Calculated properties

Cu(111) (clean surface), reaction SiH3(NSi2H6) → SiH3* + NSi2H6* at a full inhibitor layer of aniline (bound by aniline → C6H6N* + ½ H2; 5.4 per nm²), 1.48 nm² supercell, gas pressure 10 Pa by transition-state theory on rev-vdW-DF2//r²SCAN+rVV10 (remark: not checked against measurements; from a constrained structure, not a true saddle; the top may be a constrained point on the way into the layer; with estimated vibrations) -> log10 of the first-order rate constant for reaction of the adsorbed species, in s⁻¹, at 250 °C -38.9
β-Si3N4(0001) with 6.0 OH and 6.0 NH per nm², carrying the product of O-H* + Mo(PhEt)2 → O-Mo(PhEt)(PhEt·H)*, reaction Mo(PhEt)(PhEt·H)* + H2 → Mo(PhEt·H)(H2)* + PhEt (with the co-reactant's H-H bond parted), 1.50 nm² supercell, gas pressure 10 Pa by transition-state theory on ωB97M-V//r²SCAN+rVV10 (remark: not checked against measurements; a lower path may exist; from a constrained structure, not a true saddle; the products lie above the transition state; the reference surface relaxed to a lower form; the slab has a lower form; the surface rearranged as it relaxed; with estimated vibrations) -> log10 of the first-order rate constant for reaction of the adsorbed species, in s⁻¹, at 250 °C 0.4